Calculated properties

crystal & space group & system & functional & remark & conduction band minimum below the vacuum level [eV] \\
\hline
tetragonal Ba$_3$ZnN$_2$O(110) surface & P4/mmm, tetragonal & 14.4 Å thin film & TASK & - & 0.60 \\
orthorhombic CaMgSb$_2$(100) surface & Pmmn, orthorhombic & 8.7 Å thin film & HISS & - & 3.56 \\
YZnPS & - & As substituting for S in a sheet, 1 in 8 & DFT-HSE06 & doubtful & 5.65 \\
tetragonal Be$_3$ZnO$_4$(100) surface & I$\bar{4}$2m, tetragonal & 6.0 Å thin film & HISS & - & 5.68 \\
tetragonal Cs$_2$GeI$_4$(100) surface & I4/mmm, tetragonal & 8.7 Å thin film & DFT-PBEsol & - & 3.72 \\
Ca$_3$SnSe$_4$ & - & (110)-cut slab, ~12 Å slab cut parallel to {100} of the cubic parent structure, with Zn occupying the outermost Ca sites & DFT-PBEsol & - & 5.14 \\
Ba4GeBr4 & C2/m & (110) surface, 13.5 Å film & GAM & - & 2.55 \\
rhombohedral CdSnCl$_6$(11$\bar{2}$0) surface & R$\bar{3}$, rhombohedral & 9.4 Å thin film & BEEF-vdW & - & 6.53 \\